At the LAK on r2SCAN geometries level, an O atom (bonded to 1 Ga and 2 Zn; 3.13 Å from the defect) at an O vacancy holding two H (charge 0; as two H on metals; the missing O was bonded to 1 In, 1 Ga and 1 Zn; nearest metals Ga at 2.0 Å, Zn at 2.2 Å, In at 2.2 Å, Ga at 3.0 Å and Zn at 3.7 Å) in low-density amorphous InGaZnO<sub>4</sub> (4.75 g/cm³) (remark: such values missed their lab check; a learned potential made the glass) shows a quadrupole coupling C_Q of ¹⁷O of 5.09 MHz.